Calculated properties

Formula; Space group; Functional; Result
RhFe₈; I4/mmm; r²SCAN+DMFT at 600 K with a fixed double counting; paramagnet's power factor at 600 K by DMFT 0.0 μW/(cm K²)
Heusler ScPd2Al; Fm-3m; r²SCAN; phonon-limited resistivity at 300 K along the best direction in r2SCAN, with any correction for spin-orbit coupling 19.49 μΩ cm